DFT results

1. CaLi (space group P4/mmm, no. 123): PET-OMAD-S (machine-learned potential) V/N 30.5 Å^3/atom
2. ZnLa (space group Pm-3m, no. 221), -1.5% equibiaxial strain in (110), other strain components zero: PET-OMat-S (machine-learned potential) strain energy Es 4.030 meV per atom, half-trace of the in-plane stress tensor (compression negative) -1.707 GPa
3. Rh2CuAl (space group Pmm2): PBEsol ν (Hill average) 0.315, isotropic aggregate VP 5.967 km s⁻¹, transverse wave speed cT in a polycrystalline solid 3.102 km s⁻¹, elastic-constant Debye temperature TD 438.6 K
4. TiSiC (space group I-4m2, no. 119): PBEsol V/N 11.5 Å^3/atom